Simulation summary

Compound	Space group	Case	Theory	Remark	Result
TaWN2	Cm	-1.6% biaxial strain in the (001) plane	MACE-MPA-0 (machine-learned potential)	-	strain energy 4.879 meV per atom; half-trace of the in-plane stress tensor (compression negative) -4.103 GPa
GaAl3N4	C2/m	-2% biaxial strain in the (001) plane	SevenNet-0+D3(BJ) (machine-learned potential)	-	strain energy 10.26 meV per atom; half-trace of the in-plane stress tensor (compression negative) -8.415 GPa
rhombohedral Ru-Co-Ni compound Ru2CoNi	No. 166	-1.2% biaxial strain in the (11-20) plane	MACE-MPA-0 (machine-learned potential)	-	strain energy 5.254 meV per atom; half-trace of the in-plane stress tensor (compression negative) -5.680 GPa
monoclinic GeSi5	No. 6	+3.6% shear strain between [010] and [001]	Tersoff (force field)	-	strain energy 3.899 meV per atom; shearing stress (τ) 1.696 GPa
VMoCo2Si2	Pmn21	+1.5% biaxial strain in the (001) plane	PET-MAD-S 1.6 (machine-learned potential)	-	strain energy 6.813 meV per atom; half-trace of the in-plane stress tensor (compression negative) 5.931 GPa
tetragonal Ta-Nb-Ru compound Ta3Nb4Ru7	No. 99	+2.25% biaxial strain in the (001) plane	PBE	doubtful	strain energy 12.11 meV per atom
tetragonal zinc selenide (ZnSe)	No. 129	+3% biaxial strain in the (001) plane, other dimensions held	PBEsol+D3(BJ)-ATM	-	strain energy 12.66 meV per atom; half-trace of the in-plane stress tensor (compression negative) 3.111 GPa
tetragonal Fe4SbAs	No. 99	-3.6% biaxial strain in the (110) plane	PET-OMat-S (machine-learned potential)	-	strain energy 22.80 meV per atom; half-trace of the in-plane stress tensor (compression negative) -6.762 GPa